## wurtzite-type ZnO with sodium substituted on 25% and indium on 25% of the cation sites, zero external stress, random alloy modelled by one Zn24Na12In12O48 SQS, no domain walls
r2SCAN+rVV10 results
remark: not checked against measurements
piezoelectric constant e31: -0.56 C/m²
piezoelectric constant e15: -0.54 C/m²
piezoelectric constant e31,f of a clamped film: -3.02 C/m²

## HfO2 (polar orthorhombic Pca2₁) doped with Eu on 18.8% of the cation sublattice and charge-balanced by vacancies on 4.69% of O sites, σ = 0, Hf26Eu6O61 SQS (one configuration), monodomain, direction 1 = longest axis, direction 3 = +P defined from the fluorite structure
r2SCAN+rVV10 results
remark: not checked against measurements; the polar phase is strongly distorted; a more distorted form of the stress-free polar phase is lower
piezoelectric constant e31: 0.27 C/m²
piezoelectric constant e32: -0.50 C/m²
piezoelectric constant e15: 0.25 C/m²
piezoelectric constant e24: 0.62 C/m²

## Y–Ge co-doped polar o-phase HfO2 (Pca2_1) with Y on 12.5% and Ge on 6.25% of cation sites, compensated by vacancies on 3.12% of O sites, σ = 0, Hf26Y4Ge2O62 SQS (one configuration), monodomain, direction 1 = longest axis, direction 3 = +P defined from the fluorite structure
r²SCAN results
remark: not checked against measurements
piezoelectric constant e31: -1.14 C/m²
piezoelectric constant e32: -0.97 C/m²
piezoelectric constant e15: 0.04 C/m²
piezoelectric constant e24: 0.69 C/m²

## polar o-ZrO2 co-doped on the cation sublattice with Y (6.25%) and V (6.25%), σ = 0, Zr28Y2V2O64 SQS (one configuration), monodomain, direction 1 = longest axis, direction 3 = +P defined from the fluorite structure
LDA results
remark: not checked against measurements
piezoelectric constant e31: -1.36 C/m²
piezoelectric constant e32: -2.20 C/m²
piezoelectric constant e15: 0.26 C/m²
piezoelectric constant e24: 0.91 C/m²